{"compound": "HfSiO4", "space_group": "I41/amd", "system": "Nb on Si's site", "method": "r²SCAN", "nearest-neighbour Nb–O distance, charge state -4 [angstrom]": 1.98, "displacement of Nb from the lattice site in charge state -4 [angstrom]": 0.46, "nearest-neighbour Nb–O distance, charge state -5 [angstrom]": 2.02, "displacement of Nb from the lattice site in charge state -5 [angstrom]": 0.52}
{"compound": "bixbyite diindium trioxide", "space_group": "Ia-3", "system": "Si replacing In next to Ge replacing In (Si_{In}–Ge_{In}), C1 geometry, q = +2", "method": "RPBE at r²SCAN's lattice", "average distance between the defect Si atom and 4 neighboring O atoms [angstrom]": 1.706}
{"compound": "gas-phase reaction Al(CH3CH(CH3)O)(CH3)2 + Si(OH)3(Si(OH)3) → Al(CH3CH(CH3)O)(Si(OH)3)(CH3) + Si(OH)3(CH3)", "system": "second reactant: a molecular model of an oxygen vacancy, which is an Si-Si bond; surface modeled: silica", "method": "ωB97M-V//ωB97X-D3(BJ)", "remark": "another of the model's groups binds in the highest saddle, which may lie too low", "Eckart tunneling correction factor for the highest transition state at 100 °C": 1, "Eckart tunneling correction factor for the highest transition state at 200 °C": 1, "Eckart tunneling correction factor for the highest transition state at 300 °C": 1, "Eckart tunneling correction factor for the highest transition state at 400 °C": 1}
{"compound": "Al_Ir at the IrAl(110)/α-quartz SiO2(0001) coincidence interface with O-terminated SiO2", "system": "antisite areal density 1/1.27 nm⁻², 10:6 coincidence-site supercell, twisted by 0°, with 1.4% and -0.6% strain on SiO2", "method": "PBEsol", "remark": "the same calculation in r2SCAN missed its lab check; an idealized interface, with no sites tried inside the SiO2; the partner has distorted; the conductor would break within itself first; the fracture surfaces are metastable; the bare oxygen-rich face may have a lower form", "Rice–Wang change in the work of separation per antisite atom on the IrAl fracture surface (negative if embrittling) [eV]": 0.70}
{"compound": "the reactant complex of the gas-phase ligand exchange Cu(P(CH3)3)Cp + AlCl3 → Cu(P(CH3)3)Cl + AlCpCl2", "system": "singlet", "method": "PBE0-D3(BJ)//ωB97X-D3(BJ)", "remark": "not checked against measurements", "ΔH_298 with respect to the isolated reactants [kJ mol⁻¹]": -113.7}
{"compound": "InH2(CH3) + AlH3 → InH3 + AlH2(CH3) (gas-phase ligand exchange)", "method": "PBE0-D3(BJ)//ωB97X-D3(BJ)", "remark": "not checked against measurements", "298 K reaction enthalpy [kJ mol⁻¹]": -25.4}
{"compound": "sphalerite-type GaN with Be and Zr occupying 4.17% and 4.17% of the cation sublattice, respectively", "system": "unstressed, disorder represented by a single Ga44Be2Zr2N48 quasirandom cell", "method": "PBEsol", "remark": "not checked against measurements", "ΔE relative to wurtzite [meV per formula unit]": 22.9}
{"compound": "beta-trisilicon tetranitride", "system": "Re replacing Si (Re_{Si}), charge +1, spin 1, about Cs symmetry, nucleus: Si with 4 N at 1.71 to 1.75 Å, 3.15 Å from the atom with the most spin", "method": "HSE06", "remark": "the isotropic part lacks core polarization", "²⁹Si principal hyperfine coupling constant (smallest in magnitude) [MHz]": -8.45, "middle principal silicon-29 HFC value by magnitude [MHz]": -8.58, "largest-magnitude principal value of the ²⁹Si hyperfine tensor [MHz]": -12.3}